DFT results

## Zr7Cr in Cmmm, using the Ta7Cr cell parameters
r²SCAN results
remark: without LO-TO splitting
highest Γ-point phonon frequency: 253 cm-1

## L12 ZrRh3, (111) in-plane biaxial strain of +3.6%
r²SCAN results
remark: without LO-TO splitting
highest Γ-point phonon frequency: 204 cm-1

## wurtz-stannite AgCd2GaSe4
GGA-PBEsol results
remark: without LO-TO splitting
highest Γ-point phonon frequency: 241 cm-1

## Cd2Zn4S3Se3 in P3m1, (10-10) in-plane biaxial strain of +1%
GGA-PBEsol results
remark: without LO-TO splitting
highest Γ-point phonon frequency: 315 cm-1